Computed values

hybrid DFT (HSE06) predicts that Ba2MgAu (space group No. 123) (remark: without LO-TO splitting) has a highest zone-center phonon of 141 cm⁻¹.